Computed values

| formula | symmetry | system | theory | remark | result |
|---|---|---|---|---|---|
| CsCl2 | P-1 | neutral oxygen interstitial (O_i), 30-atom simulation cell | HSE | doubtful: the step to a band edge, which was taken from another method's bands, may not hold here | computed width of the largest electronic gap close to E_F 3.667 eV; computed highest occupied to lowest unoccupied eigenvalue gap 3.667 eV |
| Fe3PtPd2(110) surface | Pmmm | slab thickness = 6.5 Å | HSE | doubtful: it includes the strain energy of another functional's geometry | surface formation energy 1.61 J m-2 |
| InAl5As3Sb3 | P3m1 | Si substituting for In, 1 in 4 | HSE | - | computed width of the largest electronic gap close to E_F 0.507 eV; computed highest occupied to lowest unoccupied eigenvalue gap 0.000 eV |
| BaTi4S8 | R-3m | selenium-for-sulfur substitution (Se_S) (site 1 of 2), Se doping level: 3.12% | HSE12s | - | density of states N(E) averaged over approximately E_F ± 0.4 eV 0.381 states/eV per atom |
| ZrTi4Ir | C2/m | (100) surface, 16.1 Å film | HSE03 | - | WF 3.48 eV |
| InAl3As4(11-20) surface | P3m1 | slab thickness = 4.1 Å | GGA-PBEsol | - | ionization potential 5.66 eV |
| L10 manganese aluminum | - | niobium-for-aluminum substitution (Nb_Al), Nb doping level: 6.25% | r²SCAN | - | density of states N(E) averaged over approximately E_F ± 0.4 eV 0.528 states/eV per atom; spin polarization near the Fermi level -33.71 %; total spin magnetic moment of the cell 41.13 μ_B; max. atomic spin moment m_s 2.810 μ_B |
| Hf3NbAl2 | P-3m1 | - | PET-MAD-S 1.6 (machine-learned potential) | - | ΔH_f -0.32 eV atom⁻¹ |
| BaBr2F8 | I-4 | O substituting for F (site 2 of 4), 1 in 32 | GGA-PBEsol | - | total spin magnetic moment of the cell 1 μ_B; max. atomic spin moment m_s 0.405 μ_B |
| SrMg2ScAu4 | R-3m | - | SOGGA | - | density of states N(E) averaged over approximately E_F ± 0.4 eV 0.534 states/eV per atom |
| UGe3(111) surface | Pm-3m | slab thickness = 9.6 Å | PET-MAD-S 1.6 (machine-learned potential) | - | surface formation energy 1.09 J m-2 |
| SrMg2Ir2 | - | (100) surface slab, ≈11-Å-thick layer with the outermost Ir substituted by Rh, indices in the ordered crystal's lattice basis | DFT-LDA | - | WF 3.91 eV |
| Ag2Te3(001) surface | Immm | slab thickness = 5.0 Å | HSE | - | density of states N(E) averaged over approximately E_F ± 0.2 eV 0.605 states/eV per atom |
| MnNi6Zn | P-6m2 | neutral missing nickel atom (V_Ni) (site 2 of 2), 24-atom cell, chemical potentials of the pure elements | MACE-MPA-0 (machine-learned potential) | - | E_f 1.31 eV |
| HfCu2 | P6/mmm | (10-11) surface, 6.7 Å film | MACE-MPA-0 (machine-learned potential) | - | surface formation energy 1.46 J m-2 |
| SnGe4 | I41/a | indium-for-tin substitution (In_Sn), 1/6 substitution | HSE | - | energy of substitution 0.52 eV |
| PdAu4Ag4(001) surface | I4/mmm | slab thickness = 4.0 Å | GGA-PBEsol | - | WF 5.03 eV |
| NbMoSi2C4 | P3m1 | tantalum-for-molybdenum substitution (Ta_Mo), 1/4 substitution | r²SCAN | - | density of states N(E) averaged over approximately E_F ± 0.4 eV 0.382 states/eV per atom |
| Y3Zn9Al2 | C2/m | - | vdW-DF2 | - | density of states N(E) averaged over approximately E_F ± 0.4 eV 0.483 states/eV per atom |
| PdNiSn4 | P21/c | - | HSE | - | density of states N(E) averaged over approximately E_F ± 0.4 eV 0.290 states/eV per atom |
| Ti3Mn3Cr2 | R-3m | - | GGA-PBEsol | - | mean atomic volume 12.2 Å3/atom |
| chalcopyrite CuTlS2 | - | - | HSE | - | computed highest occupied to lowest unoccupied eigenvalue gap 0.043 eV |
| Sc3RuAl2 | P4/mmm | - | r²SCAN | - | lattice parameter a 3.314 Å; lattice parameter c 9.981 Å |
| MoPd5 | - | (10-10) film, about 8 Å thick ({11-20} on the underlying hexagonal axes) | GGA-PBEsol | - | WF 4.88 eV |